First-principles data

formula & space group & system & theory & remark & result \\
\hline
CH3 on Ir(111) & - & surface cell area 1.03 nm² & r2SCAN+rVV10//rev-vdW-DF2 & a forced packing, past saturation & mean adsorption energy per adsorbate at 11.6 per nm² (negative values mean binding) -1.50 eV \\
amorphous indium gallium zinc oxide with an atomic ratio of In:Ga:Zn = 4:2:3 & - & O atom (bonded to 2 In, 1 Ga and 1 Zn; 3.81 Å from the defect) at an O vacancy (charge 0; the missing O was bonded to 3 In and 1 Zn; nearest metals Zn at 1.8 Å, In at 2.1 Å, In at 2.6 Å, In at 2.7 Å and Ga at 3.1 Å) & HSE06 on r2SCAN geometries & such values missed their lab check; a learned potential made the glass & ¹⁷O quadrupole coupling C_Q (eQV_zz/h) 1.64 MHz \\
amorphous In-Ga-Zn oxide (In:Ga:Zn = 3:2:1) & - & O atom (bonded to 3 In and 1 Ga; 3.35 Å from the defect) at interstitial H (charge -1; as a hydroxyl; nearest metals Zn at 2.5 Å, Ga at 2.5 Å, In at 2.7 Å, In at 2.8 Å and Ga at 3.0 Å) & HSE06 on r2SCAN geometries & such values missed their lab check; a learned potential made the glass; metals trap two of the electrons, and in HSE06 such forms are almost never as stable as charge +1 & ¹⁷O quadrupole coupling C_Q (eQV_zz/h) -1.81 MHz \\
amorphous In2O3 & - & O atom (bonded to 3 In at 2.03 to 2.15 Å), defect-free, quenched sample 3 & r2SCAN with semicore states & such values missed their lab check; a learned potential made the glass & ¹⁷O quadrupole coupling C_Q (eQV_zz/h) 3.62 MHz \\
OSG (SiCOH) with two methyl groups per three Si atoms (modeled as Si27C18O45H54) & - & one Ar atom, at the saddle point of the hop through one cell's limiting aperture, centered 1.54 Å from the closest atom of the undeformed glass, nearest contact Ar–H 2.60 Å & r2SCAN+rVV10 & the glass is a bond-switching model & Bader topological charge of Ar -0.01 e; max. glass-atom displacement 1.44 Å; glass deformation energy E_def 0.31 eV \\
TiC & Fm-3m & (111) surface, 17.5 Å slab, relaxed in the 1×1 cell, cut between atomic planes 1.25 Å apart, with C outermost on one side and Ti on the other, on the side cut with Ti outermost, for the outermost Ti atom & r2SCAN meta-GGA & r2SCAN probably overstates the clean faces' magnetism & outward displacement from the ideal bulk position -0.13 Å; displacement parallel to the surface from the ideal bulk site 0.00 Å; partial charge from Bader analysis 1.21 e; nearest Ti–C separation 2.058 Å; site-resolved magnetic moment 0.75 Bohr magnetons \\
aqueous conversion of [In(C3H6NO3)(H2O)4]²⁺ (octahedral, singlet, ligand bound by 1 amine N and 1 carboxyl O, protonated at alcohol O) to [In(C3H6NO3)(H2O)5]²⁺ (capped octahedral, singlet, ligand bound by 1 amine N and 1 carboxyl O, protonated at alcohol O) & - & balanced by liquid water; ligand, in any protonation state: L-serinate & ωB97M-V/SMD//B3LYP-D4 with no outer waters & not checked against measurements & standard Gibbs free energy change at 25 °C 23.7 kJ/mol \\
non-crystalline Ga-Zn oxide of metal composition Ga:Zn = 1:1 & - & Ga atom (bonded to 4 O; 3.99 Å from the defect) at an O vacancy (charge 0; the missing O was bonded to 2 Ga and 1 Zn; nearest metals Zn at 1.6 Å, Ga at 1.6 Å, Ga at 2.7 Å, Zn at 3.7 Å and Ga at 3.7 Å) & r2SCAN meta-GGA & not checked against measurements; a learned potential made the glass; with the core hole its sign may differ & initial-state contribution to the Ga 1s binding energy shift from the average over Ga atoms in the defect-free film 0.45 eV; initial-state Ga 1s core-level shift (CLS) from the same atom's binding energy in the pristine structure -0.12 eV \\
adsorbed Al(CH3)2Cl on Mo(110) & - & - & optB88-vdW//rev-vdW-DF2 & the same calculation in rev-vdW-DF2 missed its lab check; some starts fell apart, so it may be short-lived & energy of adsorption (negative = exothermic) -1.96 eV; E_f (vs. Al(s), CH4(g), HCl(g), H2(g)) -2.03 eV \\
gas-phase dissociative ionization e⁻ + PMe2(OtBu) → PMe2⁺ + OtBu + 2 e⁻ & - & - & PBE0-D3(BJ)//ωB97X-D3(BJ) & not checked against measurements & thermochemical threshold Eth(0 K) 11.44 eV \\
(011) twin boundary in the C54 phase of TiSi2 & - & axes chosen with a < b < c & r2SCAN meta-GGA & - & shortest Si–Si interatomic distance 2.31 Å; nearest-neighbour Si–Ti spacing (minimum) 2.48 Å; shortest Ti–Ti interatomic distance 3.18 Å \\
H-covered GaN(0001) & - & neutral B atom on Ga's site, H on three top atoms in four, 1.05 nm² cell & ωB97M-V//r2SCAN+rVV10 & r2SCAN+rVV10 missed its lab check & segregation energy from the fifth atomic layer to the top atomic layer (a covered site) (negative if favourable) -0.39 eV; segregation energy from the fifth atomic layer to the top atomic layer (a threefold site) (negative if favourable) -1.07 eV; seg. energy (5th → 3rd atomic plane, negative if the 3rd is preferred) -0.20 eV \\